First-principles data

1. Ga(010) bonded to corundum-type Al2O3(0001): r2SCAN+rVV10 (remark: this method failed a lab check: a work of adhesion's change between two substrates) reversible work per unit area to separate the interface into two free surfaces 1.09 J m-2, adhesion work (no more than twice the surface energy of the metal) 1.09 J m-2, Young–Dupré contact angle 100 ° [lab value: Ga on Al2O3: work of adhesion = 0.345 J/m² (liquid metal, at metal's melting point)]
2. Fm-3m LaSb(100) on I41/a CaWO4(001): r2SCAN+rVV10 (remark: this method failed a lab check: work of separation) work per unit area to separate the interface into two free surfaces 0.62 J m-2
3. P4/nmm PrOBr(001) grown on P4/nmm NdSF(001): r2SCAN+rVV10 work per unit area to separate the interface into two free surfaces 0.62 J m-2, shortest interatomic distance across the interface 3.19 Å, interfacial dipole shift -0.42 eV
4. W(110) bonded to Ta-terminated tungsten carbide-type TaN(10−11): r2SCAN+rVV10 reversible work per unit area to separate the interface into two free surfaces 5.33 J m-2, adhesion work (no more than twice the surface energy of the metal) 5.33 J m-2, Young–Dupré contact angle 69 °, interfacial distance 2.24 Å
5. I4/mmm NbGa3(001) grown on Cmc21 Sr2Nb2O7(010): r2SCAN+rVV10 (remark: this method failed a lab check: work of separation) work per unit area to separate the interface into two free surfaces 0.93 J m-2
6. Fm-3m TbAs(100) grown on P4/nmm BaZrN2(001): r2SCAN+rVV10 (remark: this method failed a lab check: work of separation) work per unit area to separate the interface into two free surfaces 1.32 J m-2
7. Fm-3m Co2MnSi(110) grown on Im-3m K(110): r2SCAN+rVV10 work per unit area to separate the interface into two free surfaces 1.12 J m-2, shortest interatomic distance across the interface 3.02 Å, contact potential difference V_CPD 2.38 eV
8. R-3c LaCuO3(10-14) on Pnma YCrO3(001): r2SCAN+rVV10 (remark: this method failed a lab check: work of separation) work per unit area to separate the interface into two free surfaces 3.42 J m-2
9. P6322 BaAl2O4(0001) grown on P63/mmc BN(0001): r2SCAN+rVV10 work per unit area to separate the interface into two free surfaces 0.44 J m-2, shortest interatomic distance across the interface 1.50 Å, interfacial dipole shift -1.62 eV
10. F-43m NiMnSb(111) grown on Fm-3m PaN(111): r2SCAN+rVV10 work per unit area to separate the interface into two free surfaces 2.94 J m-2, shortest interatomic distance across the interface 2.42 Å, contact potential difference V_CPD 0.87 eV
11. Na(110) on LaScO3(001) (orthorhombic perovskite structure): r2SCAN+rVV10 (remark: this method failed a lab check: a work of adhesion's change between two substrates) reversible work per unit area to separate the interface into two free surfaces 0.64 J m-2, adhesion work (no more than twice the surface energy of the metal) 0.53 J m-2, Young–Dupré contact angle 0 °
12. P-4m2 AlInAs2(100) [zincblende (110)] grown on P2/c ScNbO4(110): r2SCAN+rVV10 work per unit area to separate the interface into two free surfaces 1.02 J m-2, shortest interatomic distance across the interface 1.79 Å, interfacial dipole shift 0.86 eV